Calculations on YNi$_{3}$Al$_{2}$ (space group Cmmm) (on the lattice of YNi3Ga2) with PBEsol yield a calculated bandgap energy of 0.00 eV.
With HISS, we obtain for δ-Al$_{3}$Ni$_{2}$ (-3% uniaxial strain along [11-20]) a calculated bandgap energy of 0.00 eV.